First-principles data

## cleavage of the In–As bond by HF in water for the In(OH)2(H2O)-AsH2 cluster model of InAs, 6 additional explicit water molecules, 1 M etchant, pathway in which the metal first binds the incoming group
PBE0-D3(BJ)/SMD//B3LYP-D4 results
remark: this method missed its lab check; the metal has fewer neighbors than in many solids, so may react far more easily than its film; the metal may hold too few waters; ωB97M-V's barriers on metals are below measured ones
activation free energy at 25 °C (largest rise from the reactants or any earlier minimum, on or off the pathway): 84.7 kJ mol⁻¹
log₁₀(k_TST/s⁻¹) per bond (25 °C, [etchant] = 1 M): -2.0

## perovskite superlattice with SrTiO3 and CaTiO3 layered parallel to the (001) plane, 3/1 layers, relaxed at zero stress, Pmc2₁, referred to pseudocubic axes, a ≤ b
DFT-LDA results
remark: not checked against measurements
unit-cell edge length a: 3.842 Å
b lattice parameter: 3.842 Å
lattice parameter c: 3.824 Å
Vf.u.: 56.45 Å^3
average bond angle at the anions bridging octahedra: 164.6 degrees

## bilayer of GaSe-type GaInSe2 (Se-Ga-In-Se from the bottom) on ZrSe2 in AbC AbbA stacking, sites labeled bottom to top, uppercase for anions and lowercase for cations, strained to the same lattice parameter
optB86b-vdW results
remark: not checked against measurements
valence-band maximum (VBM) vs. vacuum above the slab: -6.042 eV
conduction-band minimum (CBM) measured from the upper-surface vacuum level: -5.493 eV

## B1 magnesium oxide, palladium-on-magnesium substitution (Pd(Mg)), net spin moment: 1 μB for charge -1, 0 μB for charge -2
HSE06 + one-dimensional multiphonon theory results
remark: depends on where the coupling is taken; such values missed their lab check badly, and real capture can be far faster
electron-capture cross section of the -1 charge state at 300 K, direct multiphonon process: 8.5e-19 cm²
electron-capture cross section of the -1 charge state at 150 K, direct multiphonon process: 1e-19 cm²
electron-capture cross section of the -1 charge state at 450 K, direct multiphonon process: 2.5e-18 cm²
direct multiphonon electron capture coefficient at 300 K for the defect in charge state -1: 1.7e-11 cm³/s
Ea of the electron capture cross section around 300 K, defect initially in charge state -1: 0.07 eV